- CH<sub>3</sub>CH<sub>2</sub>CH<sub>2</sub>CH<sub>3</sub> adsorbate on Al/Cu-terminated θ-phase CuAl<sub>2</sub>(101): optB88-vdW//rev-vdW-DF2 (remark: the same calculation in rev-vdW-DF2 missed its lab check on binding energies) ΔG<sub>ads</sub> (harmonic approximation, 200 °C, 10 Pa) 0.67 eV, ΔG<sub>ads</sub> (harmonic approximation, 300 °C, 10 Pa) 0.89 eV, ΔG<sub>ads</sub> (harmonic approximation, 400 °C, 10 Pa) 1.10 eV
- Al(N(CH3)2)2Cl adsorbed on Al/Cu-terminated η2-CuAl(001) (axes b < c < a): rev-vdW-DF2 (remark: this method missed its lab check on binding energies) ΔG<sub>ads</sub> (harmonic approximation, 200 °C, 10 Pa) -1.61 eV, ΔG<sub>ads</sub> (harmonic approximation, 300 °C, 10 Pa) -1.28 eV, ΔG<sub>ads</sub> (harmonic approximation, 400 °C, 10 Pa) -0.96 eV
- Si-terminated HfSi(210) slab with C<sub>2</sub>H<sub>4</sub> adsorbed (bulk axes b < c < a): optB88-vdW//rev-vdW-DF2 (remark: the same calculation in rev-vdW-DF2 missed its lab check on binding energies) ΔG<sub>ads</sub> (harmonic approximation, 200 °C, 10 Pa) 0.26 eV, ΔG<sub>ads</sub> (harmonic approximation, 300 °C, 10 Pa) 0.48 eV, ΔG<sub>ads</sub> (harmonic approximation, 400 °C, 10 Pa) 0.70 eV
- Hacac adsorbed on Co/Si-terminated CoSi2(110), Hacac: acetylacetone (enol): r2SCAN+rVV10//rev-vdW-DF2 (remark: the same calculation in rev-vdW-DF2 missed its lab check on binding energies) ΔG<sub>ads</sub> (harmonic approximation, 200 °C, 10 Pa) -0.35 eV, ΔG<sub>ads</sub> (harmonic approximation, 300 °C, 10 Pa) -0.02 eV, ΔG<sub>ads</sub> (harmonic approximation, 400 °C, 10 Pa) 0.31 eV
- CH<sub>3</sub>CH(CH<sub>3</sub>)NCHCHNC(CH<sub>2</sub>)CH<sub>3</sub> on the Al-terminated (100) surface of NiAl: optB88-vdW//rev-vdW-DF2 (remark: the same calculation in rev-vdW-DF2 missed its lab check on binding energies) ΔG<sub>ads</sub> (harmonic approximation, 200 °C, 10 Pa) -3.51 eV, ΔG<sub>ads</sub> (harmonic approximation, 300 °C, 10 Pa) -3.15 eV, ΔG<sub>ads</sub> (harmonic approximation, 400 °C, 10 Pa) -2.81 eV
- SiBr<sub>3</sub>CH<sub>3</sub> on the Si-terminated (110) surface of Mo<sub>5</sub>Si<sub>3</sub>: r2SCAN+rVV10//rev-vdW-DF2 (remark: the same calculation in rev-vdW-DF2 missed its lab check on binding energies; an adsorbed state has a lower form, perhaps behind a barrier) ΔG<sub>ads</sub> (harmonic approximation, 200 °C, 10 Pa) 0.78 eV, ΔG<sub>ads</sub> (harmonic approximation, 300 °C, 10 Pa) 1.04 eV, ΔG<sub>ads</sub> (harmonic approximation, 400 °C, 10 Pa) 1.29 eV
- (CH₃)₂NNH₂ adsorbed on the Co (0001) facet: rev-vdW-DF2 (remark: this method missed its lab check on binding energies) ΔG<sub>ads</sub> (harmonic approximation, 200 °C, 10 Pa) 0.05 eV, ΔG<sub>ads</sub> (harmonic approximation, 300 °C, 10 Pa) 0.32 eV, ΔG<sub>ads</sub> (harmonic approximation, 400 °C, 10 Pa) 0.58 eV
- AlHI<sub>2</sub>/D0_23-ZrAl<sub>3</sub>(110) (Al-terminated): rev-vdW-DF2 (remark: this method missed its lab check on binding energies) ΔG<sub>ads</sub> (harmonic approximation, 200 °C, 10 Pa) -1.20 eV, ΔG<sub>ads</sub> (harmonic approximation, 300 °C, 10 Pa) -0.93 eV, ΔG<sub>ads</sub> (harmonic approximation, 400 °C, 10 Pa) -0.66 eV
- SiH<sub>3</sub>Br on the Mo/Si-terminated (110) surface of tetragonal MoSi<sub>2</sub>: optB88-vdW//rev-vdW-DF2 (remark: the same calculation in rev-vdW-DF2 missed its lab check on binding energies) ΔG<sub>ads</sub> (harmonic approximation, 200 °C, 10 Pa) -0.48 eV, ΔG<sub>ads</sub> (harmonic approximation, 300 °C, 10 Pa) -0.23 eV, ΔG<sub>ads</sub> (harmonic approximation, 400 °C, 10 Pa) 0.01 eV